Simulation summary

| compound | space group | theory | remark | formation energy referenced to the P4/mmm phases of Pd₃FeAg₂ and Pd₃CoAg₂ [meV atom⁻¹] |
|---|---|---|---|---|
| Pd6FeCoAg4 | I4/mmm | PBEsol+SOC | not the ground state; doubtful: it includes the strain energy of another functional's geometry | -12.70 |